Simulation summary

When randomly distributed substitutional Ru on Ni sites in NiAl (nickel monoaluminide) (Pm-3m, cubic) (6.1 per 100 lattice sites, or 12% of the Ni sites, atoms at rest, averaged over directions) is calculated with LDA + Kubo-Greenwood on PBEsol geometries, the ρ0 is 28.8 μΩ cm and the residual resistivity per unit defect concentration is 4.7 μΩ cm per % of sites. When amorphous Ta36Si24C40 (melt-quenched, atoms at rest) is calculated with LDA + Kubo-Greenwood on PBEsol geometries (remark: the same calculation in r2SCAN missed its lab check on glasses; glasses richer in Si come out far too low; some light atoms bonded to each other; a learned potential made the glass), the zero-temperature resistivity is 221 μΩ cm. When randomly distributed substitutional Ag on Al sites in Al (aluminum) (Fm-3m, cubic) (5.8 per 100 lattice sites, atoms at rest, averaged over directions) is calculated with PBEsol + Kubo-Greenwood, the ρ0 is 5.2 μΩ cm and the residual resistivity per unit defect concentration is 0.90 μΩ cm per % of sites. When randomly distributed substitutional Ge on Cu sites in Cu (copper) (Fm-3m, cubic) (5.8 per 100 lattice sites, atoms at rest, averaged over directions) is calculated with r2SCAN + Kubo-Greenwood on PBEsol geometries, the ρ0 is 14.9 μΩ cm and the residual resistivity per unit defect concentration is 2.6 μΩ cm per % of sites. We ran LDA + Kubo-Greenwood on PBEsol geometries on Ti₄₈Al₁₂C₄₀ as a non-crystalline solid (melt-quenched, atoms at rest) (remark: the same calculation in r2SCAN missed its lab check on glasses; some light atoms bonded to each other; a learned potential made the glass) and found that its zero-temperature resistivity is 224 μΩ cm. When nitrogen atoms inserted at random interstitial positions in TiAl (titanium aluminide) (P4/mmm, tetragonal) (5.9 per 100 lattice sites, atoms at rest, averaged over directions) is calculated with LDA + Kubo-Greenwood on PBEsol geometries (remark: not checked against measurements), the ρ0 is 50.2 μΩ cm and the residual resistivity per unit defect concentration is 8.5 μΩ cm per % of sites. We ran PBEsol + Kubo-Greenwood on randomly placed Re atoms on W sites in W (Im-3m) (25.0 per 100 lattice sites, atoms at rest, averaged over directions) (remark: spin-orbit coupling, which is left out, would probably raise it) and found that its ρ0 is 12.7 μΩ cm and its residual resistivity per unit defect concentration is 0.51 μΩ cm per % of sites. When randomly distributed substitutional Ar on Co sites in CoSi₂ (cobalt disilicide) (Fm-3m, cubic) (2.9 per 100 lattice sites, or 9% of the Co sites, atoms at rest, averaged over directions) is calculated with LDA + Kubo-Greenwood on PBEsol geometries (remark: many defects may have changed form on relaxing), the ρ0 is 88.9 μΩ cm and the residual resistivity per unit defect concentration is 31 μΩ cm per % of sites. We ran LDA + Kubo-Greenwood on PBEsol geometries on randomly placed W atoms on Ni sites in NiSi (Pnma) (3.1 per 100 lattice sites, or 6% of the Ni sites, atoms at rest, averaged over directions) and found that its ρ0 is 76.6 μΩ cm and its residual resistivity per unit defect concentration is 25 μΩ cm per % of sites. When randomly distributed substitutional W on Rh sites in RhAl (rhodium aluminide) (Pm-3m, cubic) (11.8 per 100 lattice sites, or 24% of the Rh sites, atoms at rest, averaged over directions) is calculated with r2SCAN + Kubo-Greenwood on PBEsol geometries, the ρ0 is 153 μΩ cm and the residual resistivity per unit defect concentration is 13 μΩ cm per % of sites. When randomly distributed substitutional Cu on Ru sites in Ru (ruthenium) (P6₃/mmc, hexagonal) (3.1 per 100 lattice sites, atoms at rest, averaged over directions) is calculated with LDA + Kubo-Greenwood on PBEsol geometries, the ρ0 is 13.0 μΩ cm and the residual resistivity per unit defect concentration is 4.2 μΩ cm per % of sites. When randomly distributed substitutional Al on Zr sites in Zr₄Al₃ (P6/mmm, hexagonal) (6.2 per 100 lattice sites, or 11% of the Zr sites, atoms at rest, averaged over directions) is calculated with r2SCAN + Kubo-Greenwood on PBEsol geometries, the ρ0 is 111 μΩ cm and the residual resistivity per unit defect concentration is 18 μΩ cm per % of sites. We ran PBEsol + Kubo-Greenwood on randomly distributed substitutional Co on Si sites in Co₂Si (dicobalt silicide) (Pnma, orthorhombic) (3.1 per 100 lattice sites, or 9% of the Si sites, begun with parallel moments, atoms at rest, averaged over directions, two spin channels in parallel) (remark: may be somewhat high, as the method gives the perfect crystal a resistivity too; spin mixing could raise it; unreliable and perhaps mostly an artifact, as the method gives even the perfect crystal a sizable resistivity; the host has few or slow carriers, so it may be off severalfold; functionals differ widely on it; any ferromagnetism of this host is weak, and may not be real) and found that its ρ0 is 96.6 μΩ cm and its residual resistivity per unit defect concentration is 31 μΩ cm per % of sites. When Ti₅₄Al₃₆O₁₀ as a non-crystalline solid (melt-quenched, atoms at rest) is calculated with LDA + Kubo-Greenwood on PBEsol geometries (remark: the same calculation in r2SCAN missed its lab check on glasses; a learned potential made the glass), the zero-temperature resistivity is 198 μΩ cm. We ran LDA + Kubo-Greenwood on PBEsol geometries on Ta₇₂N₁₈O₁₀ as a non-crystalline solid (melt-quenched, atoms at rest) (remark: the same calculation in r2SCAN missed its lab check on glasses; a learned potential made the glass) and found that its zero-temperature resistivity is 187 μΩ cm. When randomly distributed substitutional Mo on Rh sites in Rh (rhodium) (Fm-3m, cubic) (2.9 per 100 lattice sites, atoms at rest, averaged over directions) is calculated with LDA + Kubo-Greenwood on PBEsol geometries, the ρ0 is 6.1 μΩ cm and the residual resistivity per unit defect concentration is 2.1 μΩ cm per % of sites. We ran r2SCAN + Kubo-Greenwood on PBEsol geometries on nitrogen atoms inserted at random interstitial positions in IrAl (Pm-3m, cubic) (6.1 per 100 lattice sites, begun on the site that a learned potential chose, atoms at rest, averaged over directions) (remark: not checked against measurements; spin-orbit coupling, which is left out, would probably raise it; the interstitials may not be on their most stable site; another site could change it twofold or more; many interstitials left their starting site) and found that its ρ0 is 118 μΩ cm and its residual resistivity per unit defect concentration is 19 μΩ cm per % of sites. When randomly distributed substitutional Co on Cu sites in CuAl₂ (copper dialuminide) (I4/mcm, tetragonal) (11.9 per 100 lattice sites, or 36% of the Cu sites, atoms at rest, averaged over directions) is calculated with LDA + Kubo-Greenwood on PBEsol geometries, the ρ0 is 21.1 μΩ cm and the residual resistivity per unit defect concentration is 1.8 μΩ cm per % of sites. We ran LDA + Kubo-Greenwood on PBEsol geometries on Ti₄₅W₃₀N₂₅ as a non-crystalline solid (melt-quenched, atoms at rest) (remark: the same calculation in r2SCAN missed its lab check on glasses; its elements have begun to separate, so it may depend on the cell's size; a learned potential made the glass) and found that its zero-temperature resistivity is 169 μΩ cm. We ran LDA + Kubo-Greenwood on PBEsol geometries on Ti₅₄Si₃₆C₁₀ as a non-crystalline solid (melt-quenched, atoms at rest) (remark: the same calculation in r2SCAN missed its lab check on glasses; some light atoms bonded to each other; a learned potential made the glass) and found that its zero-temperature resistivity is 202 μΩ cm. We ran r2SCAN + Kubo-Greenwood on PBEsol geometries on randomly distributed substitutional Ti on Sc sites in Al₃Sc (scandium trialuminide) (Pm-3m, cubic) (12.0 per 100 lattice sites, or 48% of the Sc sites, atoms at rest, averaged over directions) (remark: the extrapolation to zero broadening is over 20% unsure) and found that its ρ0 is 17.2 μΩ cm and its residual resistivity per unit defect concentration is 1.4 μΩ cm per % of sites. We ran r2SCAN + Kubo-Greenwood on PBEsol geometries on Ni₅Al₃ as a non-crystalline solid (melt-quenched, begun with parallel moments, atoms at rest, two spin channels in parallel) (remark: the same calculation in PBEsol missed its lab check on glasses; spin mixing could raise it; this functional tends to overestimate metals' moments; a learned potential made the glass) and found that its zero-temperature resistivity is 90.9 μΩ cm. We ran LDA + Kubo-Greenwood on PBEsol geometries on Ti₅₄Si₃₆O₁₀ as a non-crystalline solid (melt-quenched, atoms at rest) (remark: the same calculation in r2SCAN missed its lab check on glasses; a learned potential made the glass) and found that its zero-temperature resistivity is 205 μΩ cm. When amorphous Ti45Si30O25 (melt-quenched, atoms at rest) is calculated with LDA + Kubo-Greenwood on PBEsol geometries (remark: the same calculation in r2SCAN missed its lab check on glasses; a learned potential made the glass), the zero-temperature resistivity is 232 μΩ cm.